Calculated properties

When Sr4Pt2Cd6Al7Ga [I-42m, No. 121] is calculated with HSE06 (remark: doubtful), the DOS within ~0.4 eV of EF is 0.359 states/eV per atom.
We ran HSE06 on the neutral Sr self-interstitial in Sr2MgIn7 [P-4m2, No. 115] (40-atom cell) and found that its DOS within ~0.4 eV of EF is 0.274 states/eV per atom.
We ran LDA on CaPtPdGa2 [I-4m2] and found that its DOS within ~0.4 eV of EF is 0.486 states/eV per atom.
We ran HSE06 on a Se substitutional on P in Mo3P [I-42m, No. 121] (12.5% Se) and found that its DOS within ~0.4 eV of EF is 0.547 states/eV per atom.
When CaMg3CuSe5 [Imm2] is calculated with TASK, the DOS within ~0.4 eV of EF is 0.364 states/eV per atom.
When a Pb substitutional on Mo (next to 4 Nb and 4 Ta) in ordered Ta0.25Nb0.75Mo [Pmmm, No. 47] (1 in 16) is calculated with PBEsol, the DOS within ~0.4 eV of EF is 0.680 states/eV per atom.
We ran PBEsol on Ca9Ag18Cd2Ga16 [C2/m, No. 12] (far pair) and found that its DOS within ~0.4 eV of EF is 0.475 states/eV per atom and its energy change ΔE on forming the pair from isolated defects is -0.030 eV.
When a neutral Pd antisite on the Si site (next to 4 Ni, 4 Pd and 1 Pt) in PtPdNi2Si2 [P4mm, No. 99] (24-atom cell) is calculated with HSE06, the DOS within ~0.4 eV of EF is 0.352 states/eV per atom.
When a neutral vacancy on the Al sublattice (site 5 of 5) in In3Al5P6Sb2 [Cm, No. 8] (48-atom cell) is calculated with WC, the DOS within ~0.4 eV of EF is 0.189 states/eV per atom.
We ran optPBE-vdW on a Ge substitutional on C in Cr2GaC MAX phase [P63/mmc, No. 194] (1 in 8) and found that its DOS within ~0.4 eV of EF is 0.966 states/eV per atom, its spin polarization near the Fermi level is 0.21 %, its M_tot per cell is 1.433 μB and its highest spin moment of any atom is 1.454 μB.
We ran r2SCAN on a Cd substitutional on Au in Ti2VAu [P4/mmm, No. 123] (1 in 8) and found that its DOS within ~0.4 eV of EF is 1.124 states/eV per atom.
We ran rMS-RPBEl on neutral H at an interstitial site in Hf3P [Cmcm, No. 63] (24-atom cell) and found that its DOS within ~0.4 eV of EF is 0.612 states/eV per atom.